DFT results

formula, case, functional, remark, d_min(O_ads-Ti_surf) [Å]
O3 adsorbed on bare TiC(100), "coverage 0.82 per nm², intact", vdW-DF2, "at best metastable, as a reacted form is lower in r2SCAN+rVV10", 1.95